First-principles data

Sr3ZrAl2O9 (space group P-3m1) by optB88-vdW -> energy of formation -3.29 eV per atom
Ge3Si6C (space group #8) by HSE06 -> mean electron mass 0.28 electron masses
Mo4Pt3Rh (space group #35) by r²SCAN+rVV10 (remark: doubtful: it includes the strain energy of another functional's geometry) -> energy of formation -0.34 eV per atom
ordered In0.5Ga0.5Te (space group #140), -1% uniaxial strain along [100] by BEEF-vdW -> energy relative to the unstrained cell 0.271 meV/atom, uniaxial stress, positive in tension -0.237 GPa
CaSnSe2 (space group #123) by PET-OMAD-S (machine-learned potential) -> volume 25.9 Å³ per atom
BaPdAlSi2 (space group I-4m2), on the lattice of CaPdAlSi2 by r²SCAN -> resistivity at 300 K 15.3 μΩ cm
ScTaN2O (space group #26), on the lattice of YTaN2O by r²SCAN -> mean distance to the nearest neighbour 2.017 Å, mean distance from the Sc site to its 6 nearest neighbours 2.374 Å
Sn4ZnSe5 (space group #79) by PET-OMAD-S (machine-learned potential) -> elastic constant C11 -2.39 GPa, elastic constant C12 137.6 GPa, elastic constant C13 11.29 GPa, elastic constant C33 87.29 GPa, elastic constant C44 6.88 GPa
sphalerite-type cadmium selenide, +3% biaxial strain in the (111) plane by r²SCAN -> energy relative to the unstrained cell 12.82 meV/atom, mean in-plane stress, positive in tension 2.453 GPa
Ti6Ga2BC (space group #225) by SCAN+rVV10 -> density of states within about 0.4 eV of the Fermi level 0.596 states/eV per atom
HfMnAuRh (space group #216), on the lattice of HfMnRuRh by HSE06 -> computed band gap 0.00 eV
titanium dioxide (TiO2) (space group #33), +1% uniaxial strain along [010] by HSE06 -> computed band gap 4.95 eV [experiment: unstrained TiO2 (anatase, I41/amd): band gap 3.23 eV]